Computed values

Task: estimate the DFT-r2SCAN result for a PuNi3-type Ni3Y(10-14) slab.
Answer: surface energy 1.88 J/m²

Q: What does DFT-r2SCAN give for spinel Cr2CuS4?
A: The shear modulus is 42 GPa and the Young's modulus is 111 GPa.

Task: estimate the DFT-r2SCAN result for Si2C2H3Cl5 (space group P-1).
Answer: density 1.78 g/cm³, energy above competing phases 33 meV/atom and cohesive energy 4.02 eV/atom

Q: What does the RPA on a second structure type (on r2SCAN's orbitals) give for chalcopyrite CdP2Sn (space group I-42d)?
A: The relative energy of the α-NaFeO2-type form by the RPA is 205 meV per atom and the absolute RPA energy difference from the α-NaFeO2-type form is 205 meV per atom.